{"formula": "In5 N6 Sc1", "sg": "Pmm2, #25", "xc": "r²SCAN", "cell volume per atom [A^3/atom]": 15.5}